Computed values

According to r²SCAN+rVV10, the etch step (*N)2SiF2 + CF4(g) → (*N)SiF3 + *N(CF3) (CF4 breaking the Si-N back bond; once the site has reacted with 1 HF; the site also has a dative bond to *NH2) on β-Si₃N₄(0001) slab covered with 6.0 F/nm² and 6.0 NH/nm² (simulation cell of 1.50 nm²) has a Si-F distance at the transition state (a bond that the reaction forms) of 1.76 Å, a N-C distance at the transition state (a bond that the reaction forms) of 2.52 Å, a scissile F–C bond length in the transition structure of 2.11 Å, a scissile Si–N bond length in the transition structure of 1.97 Å and a lower limit of the transition-state imaginary vibrational frequency of 226 cm^-1.

At the r2SCAN level, a Zn atom (bonded to 4 O; 2.83 Å from the defect) at an O vacancy holding two H (charge +2; as one H on metal and a hydroxyl; the missing O was bonded to 2 In and 2 Zn; nearest metals In at 2.1 Å, In at 2.2 Å, Zn at 2.6 Å, Zn at 3.1 Å and Zn at 3.2 Å) in amorphous 2:1:3 indium-gallium-zinc oxide (remark: such values missed their lab check; a learned potential made the glass) shows a ⁶⁷Zn quadrupolar coupling constant C_Q of 15.4 MHz and an asymmetry parameter η of the electric field gradient tensor of 0.35.

At the r2SCAN level, Sb on Ga's site in zinc-blende GaAs (space group F-43m) (in its lowest form at each charge) shows a defect relaxation volume for q = 0 of 21.8 Å^3, a slope of the defect formation energy versus biaxial strain in the (001) plane (tensile positive) for charge state 0 of -113 meV/% and a dE_f/dε (uniaxial stress ∥ [110], tensile ε > 0, q = 0) of -56 meV/%.

At the PBE0-D3(BJ)/SMD//B3LYP-D4 level, the Si–N bond-breaking reaction between OH⁻ and a cluster mimicking silicon nitride (Si(NH₂)₃-NH₂) under aqueous conditions (1 additional explicit water molecule(s), etchant 1 mol/L, associative pathway) (remark: this method missed its lab check; with so few waters the separated reactants lie too high, so the etchant seems too reactive) shows a Gibbs free energy change at 25 °C from the separated reactants to transition state 1 (Si-O bond-forming step) of 67.8 kJ mol⁻¹, a Gibbs free energy of the first intermediate (adduct) relative to the separated reactants at 25 °C of 36.6 kJ mol⁻¹, a second-intermediate free energy referenced to the free reactants (adduct, 25 °C) of 26.9 kJ mol⁻¹, a Gibbs energy of the third reaction intermediate (adduct) minus the summed Gibbs energies of the individual reactants at 25 °C of 25.3 kJ mol⁻¹, a Gibbs energy ΔG of the Si–N bond-breaking transition state TS3 at 25 °C referenced to infinitely separated reactants of 37.8 kJ mol⁻¹ and a relative Gibbs energy of the post-reaction complex (25 °C, separated reactants as zero) of -33.5 kJ mol⁻¹.

According to LAK on r²SCAN geometries, a Ga atom (bonded to 4 O; 3.61 Å from the defect) at an O vacancy holding one H (charge +1; as H on metal; the missing O was bonded to 2 Ga and 1 Zn; nearest metals Zn at 1.9 Å, Ga at 2.0 Å, Ga at 3.1 Å, Zn at 3.3 Å and Zn at 3.5 Å) in amorphous Ga-Zn oxide (Ga:Zn = 1:1) (remark: such values missed their lab check; a learned potential made the glass; the sign means little, as η is near 1) has a ⁷¹Ga C_Q of 12.5 MHz.

At the r²SCAN ΔSCF level, the copper–indium complex (Cuᵢ–In_Hf) in monoclinic HfO₂ (charge 0, atom: In with 7 O at 2.13 to 2.47 Å and 1 Cu at 2.46 Å, part of the defect) (remark: such values missed their lab check, which had only other elements) shows an In 3d core-level binding energy shift relative to substitutional In on the Hf site in charge state -1 of 0.32 eV, an In 3d BE shift due to initial-state effects, relative to the In-on-Hf defect at q = -1 of 0.43 eV and a final-state contribution to the In 3d core-level shift relative to In on the Hf site in charge state -1 of -0.11 eV.

According to ωB97M-V/SMD//B3LYP-D4, the aqueous Si(OH)₃-OSi(OSiH₃)₃ + OH⁻ reaction (Si–O cleavage, SiO₂ cluster model) (plus 3 explicit H2O, etchant conc. 1 M, proceeding associatively) (remark: this method missed its lab check; the change with temperature is unreliable) has an effective activation Gibbs energy at 80 °C (maximum rise above the lowest preceding minimum, reactants included) of 53.8 kJ mol⁻¹ and a log₁₀(k_TST/s⁻¹) per bond (80 °C, [etchant] = 1 M) of 4.9.

According to harmonic transition-state theory on r²SCAN+rVV10//rev-vdW-DF2, cod(ads) → cyclo[CH₂CH₂CHCHCH₂CHCHCH](ads) + H(ads) on Pt(111) (cod: 1,5-cyclooctadiene) (remark: the same calculation in rev-vdW-DF2 missed its lab check on barriers) has a log10 k_fwd (s⁻¹) at 200 °C of 7.1, a log10 k_fwd (s⁻¹) at 300 °C of 8.1, a log10 k_fwd (s⁻¹) at 400 °C of 8.9, a base-10 logarithm of the per-site reverse rate constant in s⁻¹ at 300 °C and unit coverages of 2.7 and a base-10 logarithm of the reactive sticking coefficient at 300 °C of 0.0.